Computed values

Within r2SCAN meta-GGA, a Na_i center in rhombohedral aluminium trifluoride (remark: this charge state isn't settled) is found to have a closest sodium–fluorine distance, charge state 0 of 2.14 Å.